Calculated properties

harmonic transition-state theory on optB88-vdW//rev-vdW-DF2 predicts that CHCHC* → CHC* + CH* on Rh(111) (remark: the same calculation in rev-vdW-DF2 missed its lab check on barriers) has a log₁₀ of the forward rate constant kf (s⁻¹) at 200 °C of 1.7, a log₁₀ of the forward rate constant kf (s⁻¹) at 300 °C of 3.8, a log₁₀ of the forward rate constant kf (s⁻¹) at 400 °C of 5.2 and a log10 of the reverse rate coefficient in s⁻¹ per surface site at 300 °C, for unit coverages of the reacting species of 2.7.

harmonic transition-state theory on RPBE//rev-vdW-DF2 gives acac(ads) + HCOOH(ads) → Hacac(ads) + HCOO(ads) on Ru(0001) (Hacac: acetylacetone (enol), acac: acetylacetonate) a log10 of the forward rate constant in s⁻¹ at 200 °C, per site at unit coverages of 9.2, a log10 of the forward rate constant in s⁻¹ at 300 °C, per site at unit coverages of 9.7, a log10 of the forward rate constant in s⁻¹ at 400 °C, per site at unit coverages of 10.1 and a log10 of the reverse rate coefficient in s⁻¹ per surface site at 300 °C, for unit coverages of the reacting species of 7.1.

harmonic transition-state theory on optB88-vdW//rev-vdW-DF2 gives CHCHO* dissociation to CHCO* + H* at the (111) surface of molybdenum (remark: the same calculation in rev-vdW-DF2 missed its lab check on barriers) a log₁₀ of the forward rate constant kf (s⁻¹) at 200 °C of 6.8, a log₁₀ of the forward rate constant kf (s⁻¹) at 300 °C of 7.8, a log₁₀ of the forward rate constant kf (s⁻¹) at 400 °C of 8.5 and a log10 of the reverse rate coefficient in s⁻¹ per surface site at 300 °C, for unit coverages of the reacting species of 4.2.